Simulation summary

AuGeSb in F4̄3m, +3% axial strain in the [110] direction by MS2 → density of states within about 0.2 eV of the Fermi level 0.264 states/eV per atom, mean Fermi velocity 7.594 10⁵ m/s, energy relative to the unstrained cell 3.100 meV/atom, uniaxial stress, positive in tension 1.574 GPa
Fe3Ir in P63/mmc by vdW-DF-cx → density of states within about 0.2 eV of the Fermi level 1.200 states/eV per atom
NiCo₄ in Immm, under biaxial strain of +1.6% in the (100) plane, other dimensions fixed by r²SCAN → density of states within about 0.2 eV of the Fermi level 0.888 states/eV per atom, spin polarisation near the Fermi level -69.71 %, largest spin moment on one atom 1.950 μB
In₄AgPt₂ in R3̄m by HISS → density of states within about 0.2 eV of the Fermi level 0.319 states/eV per atom
Al₄Cu₂Ru in Cmmm by DFT-LDA → density of states within about 0.2 eV of the Fermi level 0.285 states/eV per atom
PtIrSr₂O₆ in P3̄m1 by r²SCAN → density of states within about 0.2 eV of the Fermi level 0.763 states/eV per atom
ReTaGe in P6̄2m by MS-B86bl → density of states within about 0.2 eV of the Fermi level 0.526 states/eV per atom
PtSe₂ in Pnnm by rMS-RPBEl → density of states within about 0.2 eV of the Fermi level 0.483 states/eV per atom
In₅Cu in P4/mmm by AM05 (remark: doubtful) → density of states within about 0.2 eV of the Fermi level 0.442 states/eV per atom
Lu3Ru2Pt in P4/mmm by DFT-LDA → density of states within about 0.2 eV of the Fermi level 0.454 states/eV per atom
SnCoFe in P3m1 by WC → density of states within about 0.2 eV of the Fermi level 0.451 states/eV per atom, spin polarisation near the Fermi level 18.05 %, largest spin moment on one atom 2.828 μB
Co₃MoB₂ in P6/mmm by GGA-PBEsol → density of states within about 0.2 eV of the Fermi level 0.752 states/eV per atom, shear modulus (Hill average) 174.8 GPa, Young's modulus (Hill average) 441.2 GPa, elastic constant C11 510.1 GPa, elastic constant C12 160.9 GPa, elastic constant C13 239.2 GPa
PtBa₄ in Pm3̄m by HISS → density of states within about 0.2 eV of the Fermi level 0.747 states/eV per atom, shear modulus (Hill average) 10.22 GPa, Young's modulus (Hill average) 25.54 GPa, elastic constant C11 30.19 GPa, elastic constant C12 10.35 GPa, elastic constant C44 10.43 GPa
NiMo₂W₂ in P1, under biaxial strain of +1.5% in the (001) plane, other dimensions fixed by r²SCAN → density of states within about 0.2 eV of the Fermi level 0.964 states/eV per atom, energy relative to the unstrained cell 11.46 meV/atom, mean in-plane stress, positive in tension 8.282 GPa
V₄N in Pm3̄m, (110)-plane biaxial strain: -1% by r²SCAN+rVV10 → density of states within about 0.2 eV of the Fermi level 1.070 states/eV per atom, energy relative to the unstrained cell -1.294 meV/atom, mean in-plane stress, positive in tension 0.875 GPa
Mg3Au2Zn in Cmmm by GGA-PBEsol → density of states within about 0.2 eV of the Fermi level 0.266 states/eV per atom
GaY in Cmcm by rev-vdW-DF2 → density of states within about 0.2 eV of the Fermi level 0.851 states/eV per atom, mean Fermi velocity 2.893 10⁵ m/s
AlAs in Cmcm by vdW-DF2 (remark: doubtful) → density of states within about 0.2 eV of the Fermi level 0.547 states/eV per atom, mean Fermi velocity 5.028 10⁵ m/s
Rh₅Cr in P4/mmm, +2.4% axial strain in the [100] direction by DFT-LDA → density of states within about 0.2 eV of the Fermi level 1.201 states/eV per atom
NiRu7 in P-6m2, -1.5% biaxial strain in the (10-10) plane, other dimensions held by DFT-LDA → density of states within about 0.2 eV of the Fermi level 1.079 states/eV per atom
AlCo₂Nb in P4/mmm by AM05 → density of states within about 0.2 eV of the Fermi level 0.718 states/eV per atom, mean Fermi velocity 3.894 10⁵ m/s
PtTe in R3̄m, strained +2.25% in shear between [112̄0] and [11̄00] by vdW-DF-C09 → density of states within about 0.2 eV of the Fermi level 0.465 states/eV per atom, mean Fermi velocity 8.022 10⁵ m/s
AuPTe in Cm, +1.2% axial strain in the [010] direction by WC (remark: doubtful: the k-mesh, or the interpolation on it, may be too coarse) → density of states within about 0.2 eV of the Fermi level 0.307 states/eV per atom
BaSr4Y4 in I4/mmm by TM → density of states within about 0.2 eV of the Fermi level 1.924 states/eV per atom
Cu3AsSe4 in P-43m by BEEF-vdW → density of states within about 0.2 eV of the Fermi level 0.518 states/eV per atom
Ti6Ga2P in P-62m by rSCAN → density of states within about 0.2 eV of the Fermi level 0.775 states/eV per atom
Cr₅Nb₃ in Cmmm by MGGAC → density of states within about 0.2 eV of the Fermi level 0.667 states/eV per atom
Ga₅N₄As in R3m by r²SCAN → density of states within about 0.2 eV of the Fermi level 0.054 states/eV per atom
CoMo₂ in I4/mcm, -0.75% axial strain in the [110] direction by BLYP → density of states within about 0.2 eV of the Fermi level 1.116 states/eV per atom
Sc5Ni in C2/m, at 8 GPa by MS-B86bl → density of states within about 0.2 eV of the Fermi level 1.138 states/eV per atom
CoPt2Cu3 in Pmmm, +1.5% biaxial strain in the (001) plane by WC → density of states within about 0.2 eV of the Fermi level 0.719 states/eV per atom, spin polarisation near the Fermi level -49.28 %, largest spin moment on one atom 1.896 μB
Pd6Co in C2/m, on the lattice of Pd6Pt by r²SCAN → density of states within about 0.2 eV of the Fermi level 0.983 states/eV per atom, spin polarisation near the Fermi level -59.13 %, largest spin moment on one atom 2.388 μB